Calculated properties

Task: estimate the TPSS result for PtNi₂ [I4/mmm, tetragonal] (in the PtCu₂ lattice).
Answer: net magnetization 0.57 μ_B/atom

Q: What does DFT (PBE) give for rhombohedral GaLaO₃ (under biaxial strain of +1.2% in the (0001) plane)?
A: The lowest zone-center optical phonon frequency (negative if imaginary) is 45.50 cm^-1.